{"compound": "orthorhombic MnP (manganese monophosphide)", "space_group": "Pnma, No. 62", "observed": "saturation moment per atom = 0.65 μB (MnP type, saturation magnetisation)", "method": "r²SCAN", "total magnetic moment per atom [Bohr magnetons per atom]": 0.75}